* Y4C3 in I-43d: r²SCAN calculated minimum direct energy gap 0.791 eV
* InNi$_{2}$PdSb in P3m1, at 2.5 GPa: HSE06 cell volume per atom 16.0 Å3/atom
* LiNa$_{2}$O$_{4}$Ta in Cm: SevenNet-l3i5 (machine-learned potential) bulk modulus K 61 GPa
* Br$_{2}$ClI in C2/m, +3% biaxial strain in (001), no Poisson relaxation: r2SCAN+D3(BJ) (remark: doubtful: it relaxed to a cell whose proportions differ from the given one's by over 8%) lowest zone-center optical phonon frequency (negative if imaginary) 23.41 1/cm
* Pb$_{2}$SSe$_{4}$TeZn$_{4}$ in Cm: r²SCAN lowest zone-center optical phonon frequency (negative if imaginary) 24.41 1/cm
* S$_{6}$TiVZr in Cm: rVV10 magnetic moment per atom 0.11 μ_B/atom
* Na$_{2}$O$_{3}$Zr in C2/c, keeping the Na$_{2}$TiO$_{3}$ lattice: DD-RSH-CAM calculated energy gap 7.59 eV
* H$_{6}$Li$_{2}$O$_{6}$Pt in P-3, -2.25% biaxial strain in (0001), no Poisson relaxation: r2SCAN+D3(BJ) E(ε) − E(0) 3.473 meV/atom, average in-plane stress (σ$_{xx}$ + σ$_{yy}$)/2 (tensile > 0) -3.638 GPa